gaseous MeOH (name: methanol) was studied in binary-encounter-Bethe (BEB) theory on Hartree-Fock orbitals with an ωB97M-V threshold (remark: not checked against measurements), where its ⟨σ_ion v⟩ for Maxwellian electrons at kT_e = 2 eV equals 5.8e-17 m³/s, its ⟨σ_ion v⟩ for Maxwellian electrons at kT_e = 3 eV equals 5.7e-16 m³/s, its ⟨σ_ion v⟩ for Maxwellian electrons at kT_e = 5 eV equals 4.5e-15 m³/s and its ⟨σ_ion v⟩ for Maxwellian electrons at kT_e = 10 eV equals 2.7e-14 m³/s.

gaseous SiHClBr (name: bromochlorosilyl radical) was studied in binary-encounter-Bethe (BEB) theory on Hartree-Fock orbitals with an ωB97M-V threshold (remark: not checked against measurements), where its ⟨σ_ion v⟩ for Maxwellian electrons at kT_e = 2 eV equals 3.3e-16 m³/s, its ⟨σ_ion v⟩ for Maxwellian electrons at kT_e = 3 eV equals 2.5e-15 m³/s, its ⟨σ_ion v⟩ for Maxwellian electrons at kT_e = 5 eV equals 1.6e-14 m³/s and its ⟨σ_ion v⟩ for Maxwellian electrons at kT_e = 10 eV equals 7.9e-14 m³/s.

Within binary-encounter-Bethe (BEB) theory on Hartree-Fock orbitals with an ωB97M-V threshold, gaseous N2O (name: nitrous oxide) (remark: not checked against measurements) is found to have a ⟨σ_ion v⟩ for Maxwellian electrons at kT_e = 2 eV of 2.7e-17 m³/s, a ⟨σ_ion v⟩ for Maxwellian electrons at kT_e = 3 eV of 3.2e-16 m³/s, a ⟨σ_ion v⟩ for Maxwellian electrons at kT_e = 5 eV of 2.8e-15 m³/s and a ⟨σ_ion v⟩ for Maxwellian electrons at kT_e = 10 eV of 1.9e-14 m³/s.

Within binary-encounter-Bethe (BEB) theory on Hartree-Fock orbitals with an ωB97M-V threshold, gaseous TaCl2(OEt) (name: dichloro(ethoxo)tantalum) (remark: not checked against measurements; Hartree-Fock's electronic state may differ from DFT's; spin-contaminated) is found to have a ⟨σ_ion v⟩ for Maxwellian electrons at kT_e = 2 eV of 1e-15 m³/s, a ⟨σ_ion v⟩ for Maxwellian electrons at kT_e = 3 eV of 5.4e-15 m³/s, a ⟨σ_ion v⟩ for Maxwellian electrons at kT_e = 5 eV of 2.7e-14 m³/s and a ⟨σ_ion v⟩ for Maxwellian electrons at kT_e = 10 eV of 1.3e-13 m³/s.

gaseous PtBr3 (name: platinum tribromide) was studied in binary-encounter-Bethe (BEB) theory on Hartree-Fock orbitals with an ωB97M-V threshold (remark: not checked against measurements; Hartree-Fock's electronic state may differ from DFT's), where its ⟨σ_ion v⟩ for Maxwellian electrons at kT_e = 2 eV equals 4.1e-16 m³/s, its ⟨σ_ion v⟩ for Maxwellian electrons at kT_e = 3 eV equals 3.6e-15 m³/s, its ⟨σ_ion v⟩ for Maxwellian electrons at kT_e = 5 eV equals 2.4e-14 m³/s and its ⟨σ_ion v⟩ for Maxwellian electrons at kT_e = 10 eV equals 1.2e-13 m³/s.

gaseous SnEt2Cl (name: chlorodiethyltin) was studied in binary-encounter-Bethe (BEB) theory on Hartree-Fock orbitals with an ωB97M-V threshold (remark: not checked against measurements), where its ⟨σ_ion v⟩ for Maxwellian electrons at kT_e = 2 eV equals 6.7e-16 m³/s, its ⟨σ_ion v⟩ for Maxwellian electrons at kT_e = 3 eV equals 4.5e-15 m³/s, its ⟨σ_ion v⟩ for Maxwellian electrons at kT_e = 5 eV equals 2.7e-14 m³/s and its ⟨σ_ion v⟩ for Maxwellian electrons at kT_e = 10 eV equals 1.3e-13 m³/s.

gaseous RuOF2 (name: difluorooxoruthenium) was studied in binary-encounter-Bethe (BEB) theory on Hartree-Fock orbitals with an ωB97M-V threshold (remark: not checked against measurements; Hartree-Fock's electronic state may differ from DFT's), where its ⟨σ_ion v⟩ for Maxwellian electrons at kT_e = 2 eV equals 4.8e-17 m³/s, its ⟨σ_ion v⟩ for Maxwellian electrons at kT_e = 3 eV equals 5.2e-16 m³/s, its ⟨σ_ion v⟩ for Maxwellian electrons at kT_e = 5 eV equals 4.6e-15 m³/s and its ⟨σ_ion v⟩ for Maxwellian electrons at kT_e = 10 eV equals 3.2e-14 m³/s.

gaseous Pt(CO)2(OH2) (name: aquadicarbonylplatinum) was studied in binary-encounter-Bethe (BEB) theory on Hartree-Fock orbitals with an ωB97M-V threshold (remark: not checked against measurements; Hartree-Fock's electronic state may differ from DFT's), where its ⟨σ_ion v⟩ for Maxwellian electrons at kT_e = 2 eV equals 4.6e-16 m³/s, its ⟨σ_ion v⟩ for Maxwellian electrons at kT_e = 3 eV equals 3.2e-15 m³/s, its ⟨σ_ion v⟩ for Maxwellian electrons at kT_e = 5 eV equals 1.8e-14 m³/s and its ⟨σ_ion v⟩ for Maxwellian electrons at kT_e = 10 eV equals 9.1e-14 m³/s.

gaseous BMe2I (name: iododimethylborane) was studied in binary-encounter-Bethe (BEB) theory on Hartree-Fock orbitals with an ωB97M-V threshold (remark: not checked against measurements), where its ⟨σ_ion v⟩ for Maxwellian electrons at kT_e = 2 eV equals 5.1e-16 m³/s, its ⟨σ_ion v⟩ for Maxwellian electrons at kT_e = 3 eV equals 3.7e-15 m³/s, its ⟨σ_ion v⟩ for Maxwellian electrons at kT_e = 5 eV equals 2.2e-14 m³/s and its ⟨σ_ion v⟩ for Maxwellian electrons at kT_e = 10 eV equals 1e-13 m³/s.

gaseous InMe2(OSiH3) (name: dimethyl(siloxo)indium) was studied in binary-encounter-Bethe (BEB) theory on Hartree-Fock orbitals with an ωB97M-V threshold (remark: not checked against measurements), where its ⟨σ_ion v⟩ for Maxwellian electrons at kT_e = 2 eV equals 2.9e-16 m³/s, its ⟨σ_ion v⟩ for Maxwellian electrons at kT_e = 3 eV equals 2.6e-15 m³/s, its ⟨σ_ion v⟩ for Maxwellian electrons at kT_e = 5 eV equals 1.8e-14 m³/s and its ⟨σ_ion v⟩ for Maxwellian electrons at kT_e = 10 eV equals 9.9e-14 m³/s.

gaseous C6H5Br (name: bromobenzene) was studied in binary-encounter-Bethe (BEB) theory on Hartree-Fock orbitals with an ωB97M-V threshold (remark: not checked against measurements), where its ⟨σ_ion v⟩ for Maxwellian electrons at kT_e = 2 eV equals 5.4e-16 m³/s, its ⟨σ_ion v⟩ for Maxwellian electrons at kT_e = 3 eV equals 3.9e-15 m³/s, its ⟨σ_ion v⟩ for Maxwellian electrons at kT_e = 5 eV equals 2.3e-14 m³/s and its ⟨σ_ion v⟩ for Maxwellian electrons at kT_e = 10 eV equals 1.1e-13 m³/s.

gaseous Ge(NH2) (name: amidogermanium) was studied in binary-encounter-Bethe (BEB) theory on Hartree-Fock orbitals with an ωB97M-V threshold (remark: not checked against measurements), where its ⟨σ_ion v⟩ for Maxwellian electrons at kT_e = 2 eV equals 1e-15 m³/s, its ⟨σ_ion v⟩ for Maxwellian electrons at kT_e = 3 eV equals 4.6e-15 m³/s, its ⟨σ_ion v⟩ for Maxwellian electrons at kT_e = 5 eV equals 1.8e-14 m³/s and its ⟨σ_ion v⟩ for Maxwellian electrons at kT_e = 10 eV equals 6.6e-14 m³/s.